Simulation summary

r²SCAN gives cubic RhThH3 (Pm-3m, cubic) a formation enthalpy of -0.46 eV atom⁻¹.

r²SCAN+rVV10 predicts that tetragonal Cd5Au6Sr2O2 (I4/mmm, tetragonal) (no spin) has a V/N of 18.3 Å³/atom.

r²SCAN predicts that monoclinic LiNa4IO6 (C2/m, monoclinic) has a net magnetic moment μ of 0.00 μB per atom.

r²SCAN+rVV10 predicts that SrGa2P2 (P63/mmc) has a net magnetic moment μ of 0.00 μB per atom.

HSE06 gives trigonal AlLuCO (P3m1, trigonal) a theoretical VBM–CBM gap of 2.15 eV.

GGA-PBE gives HfSnN2 (R3m) a volumetric mass density of 8.45 g/cm^3, a formation energy with respect to competing phases of 295 meV per atom and an atomization energy per atom of 5.66 eV atom⁻¹.

r²SCAN predicts that orthorhombic CoLaGe2 (Cmcm, orthorhombic) has a V/N of 19.4 Å³/atom.

r²SCAN, on the structure from HSE06 predicts that orthorhombic Nb2BiLiO7 (Aem2, orthorhombic) has an electronic contribution to the dielectric constant (r2SCAN) of 4.50.